Calculated properties

## Al$_4$InSe$_7$ in No. 31
r2SCAN+rVV10 results
electron band mass: 8.00 m_0

## Li2UI6 in P-31m
r2SCAN+rVV10 results
electron band mass: 14.00 m_0

## chalcopyrite N$_2$SiZn
DFT (r2SCAN) results
electron band mass: 0.35 m_0

## CrCuH$_{12}$N$_4$O$_4$ in No. 15
r2SCAN+rVV10 results
electron band mass: 19.00 m_0